Al3 Si1 Ti2 (Pm)
functional: MACE-MPA-0 (machine-learned potential)
energy of mixing from TiSi2 and TiAl2 in the Cmcm structure: 27.95 meV/atom